Computed values

compound; space group; system; functional; result
Ca4Mn3Zn; Pmm2; at 4.5 GPa; r2SCAN; "maximum first-shell bond length around zinc 2.639 Å; relative volume change -12.54 %"
wurtzstannite SnZnCu₂S₄; -; under 8 GPa pressure; HSE06; "maximum first-shell bond length around zinc 2.292 Å; relative volume change -8.778 %"
Zn₃PbSSe₃; No. 25; -; HSE06; maximum first-shell bond length around zinc 2.669 Å
ZnMgCd₆S₆Se₂; No. 42; (010) plane strained biaxially by +2.4%; r2SCAN; "maximum first-shell bond length around zinc 2.404 Å; ε_⊥ (normal to the (010) plane) -2.223 %"
ZnCu₂SiSe₄; No. 31; under 1.5 GPa pressure; r2SCAN; "maximum first-shell bond length around zinc 2.477 Å; relative volume change -2.013 %"
Zn₂Cd₂MgO₅; No. 1; (001) plane strained biaxially by -3%; r2SCAN; "maximum first-shell bond length around zinc 1.996 Å; ε_⊥ (normal to the (001) plane) 4.923 %"
Zr2Zn3Al3; Pmmm; +0.75% biaxial strain in the (100) plane; r2SCAN; "maximum first-shell bond length around zinc 2.898 Å; ε_⊥ (normal to the (100) plane) -0.435 %"
ZnAu₂SiSe₄; No. 31; -3% uniaxial deformation along [001]; r2SCAN; maximum first-shell bond length around zinc 2.871 Å
Bi₂SnZn; No. 59; +2% uniaxial deformation along [001]; r2SCAN; "maximum first-shell bond length around zinc 3.366 Å; average lateral strain -0.806 %"
AuZn5; P21/m; -2.25% biaxial strain in the (010) plane; r2SCAN; "maximum first-shell bond length around zinc 2.957 Å; ε_⊥ (normal to the (010) plane) 2.466 %"
Al₂ZnCu₃; No. 74; (001) plane strained biaxially by -2.4%; r2SCAN; "maximum first-shell bond length around zinc 2.570 Å; ε_⊥ (normal to the (001) plane) 1.568 %"